Calculated properties

a free-standing (112) film of 8 cation layers cut from tetragonal (P42/nmc) HfO2 (indexed on a 3.6 × 3.6 × 5.2 Å cell, bare) was studied in one-shot HSE06 on r2SCAN+rVV10 orbitals and geometries (remark: not checked against measurements; it may have no barrier to the lower form; only metastable), where its surface energy (mean of both faces) equals 1.7 J/m² and its energy relative to the bulk monoclinic (P21/c) phase equals 635.8 meV per cation. Within r2SCAN on r2SCAN+rVV10 geometries, a free-standing (001) film of 3 cation layers cut from tetragonal (P42/nmc) ZrO2 (indexed on a 3.6 × 3.6 × 5.2 Å cell, bare) (remark: not checked against measurements) is found to have a surface energy (mean of both faces) of 1.3 J/m², an energy relative to the bulk monoclinic (P21/c) phase of 803.9 meV per cation, an energy of the crystal that it was cut from relative to the bulk monoclinic (P21/c) phase of 79.8 meV per cation and a magnitude of the difference between its faces' vacuum levels of 0.01 eV.